Compound	Space group	Functional	V/N [Å³ per atom]
monoclinic Co4Fe4GeSi3	Pm	r2SCAN	11.3